Task: estimate the result of a mean-field microkinetic model on rev-vdW-DF2 (worse than guessing on published processes) for platinum thermal ALD on the Pt(111) surface by alternating PtF6 and (CH3)2NNH2 pulses (doses: 10 Pa for 2 s then 100 Pa for 10 s, with 5 s purges) (remark: this model missed its lab check; no growth of Pt, with solid C favoured; that may be false, as this functional puts deposition too far uphill).
Answer: net Pt atom uptake per ALD cycle at 100 °C 0.00 atoms/nm² and net Pt atom uptake per ALD cycle at 300 °C 0.00 atoms/nm²